First-principles data

Crystal  Space group  Case  Theory  Remark  Result
Hf2FePd  P4/mmm  -  r2SCAN with spin–orbit coupling  -  magnetic anisotropy energy density 0.093 MJ/m³; MAE 0.040 meV per magnetic atom
TeS  P1  300 K  r2SCAN+rVV10  -  percentage ratio of third-order to harmonic forces under classical thermal sampling 20; Γ_4ph as a percentage of Γ_total for heat-carrying phonons 8; wave-like tunneling share of κL in percent 5
VRhIrZn  Pmm2  -  r2SCAN with spin–orbit coupling  -  magnetic anisotropy energy density 0.20 MJ/m³; MAE 0.069 meV per magnetic atom
LaAuAl4  Cmcm  -  r²SCAN  -  EFG Vzz (Au) 2.90 ×10²¹ V/m²; EFG asymmetry (Au) 0.27
BiMgVO5  P21/c  vanadium on the Mg site  r2SCAN with HSE06 band edges  further charges may be stable  luminescence band width at 300 K for capture of an electron by the defect with charge +2 0.60 eV
c-diindium trioxide  -  K interstitial (K(i)), in the growth regime where the defect forms most readily  r2SCAN with HSE06 band edges  -  defect formation enthalpy with the Fermi energy at midgap 2.44 eV
Rb2BiF6  P21/c  -  r²SCAN  -  hole effective mass along a direction 2° from [101] 13 m_e; effective hole mass parallel to b 16 m_e; hole effective mass along a direction 15° from [10−1] 20 m_e
CoRu4Al5  P4/mmm  -  r²SCAN  The state that began with all its spins parallel has moments of quite other sizes, and lies 15 meV per spin above this order in r2SCAN, which is far less than in the model. So its spins don't follow the model, and none of these values can be relied on  antiferromagnetic-to-paramagnetic transition temperature 81 K; paramagnetic Curie–Weiss temperature -136 K